## intergranular diffusion of Cu along the Σ5 (001) twist grain boundary of fcc Ir
r2SCAN results
remark: this method missed its lab check
segregation energy relative to the most stable site in bulk Ir (negative = favourable): -0.27 eV

## Th diffusion along the coherent interface of Ir(111) with Ru(0001), 1:1 surface cells in registry, relative rotation 0°, ruthenium strained by 0.5% and 0.5%
PBEsol results
remark: the same calculation in r2SCAN missed its lab check; an idealized interface
segregation energy relative to the most stable site in bulk Ir (negative = favourable): -0.03 eV

## lateral F diffusion within the coincidence-lattice interface of Ir(111) on N-terminated TiN(111), 16:13 supercell match, relative rotation 13.9°, with the strain (0.8% and 0.8%) applied to TiN
RPBE results
remark: the same calculation in r2SCAN missed its lab check; an idealized interface
segregation energy relative to the most stable site in bulk Ir (negative = favourable): -3.42 eV